Calculated properties

Ta8Rh, (110) film, about 14 Å thick, with Mo for the outermost Ta
functional: r2SCAN
WF: 4.7 eV